DFT results

We ran r2SCAN with HSE06 band edges on Ge on Hf's site in Hf3GeO8 [P-43m] (in the growth that favours it most) and found that its charge-state +1 formation energy (EF at the VB maximum) is 0.56 eV, its charge-state 0 formation energy (EF at the VB maximum) is 1.48 eV, its charge-state -1 formation energy (EF at the VB maximum) is 5.99 eV and its charge-state -2 formation energy (EF at the VB maximum) is 9.56 eV.